Computed values

Ge (germanium) in #227, Hf on Ge's site at the intrinsic stacking fault on (111), charge state 0 / HSE06 on r2SCAN geometries (VASP) (remark: not checked against measurements) / segregation energy at the site closest to the fault plane (negative = bound) -0.193 eV